{"formula": "F at the (10-13)[1-210] symmetric tilt grain boundary in hcp Ru", "case": "substituting for Ru, 1.5 solute atoms per nm²", "xc": "DFT-r2SCAN", "d_min(F-Ru) [Å]": 2.07, "Q_Bader of solute F [e]": -0.70, "extra boundary-normal displacement of the grains compared with the clean boundary (positive = expansion) [Å]": -0.02}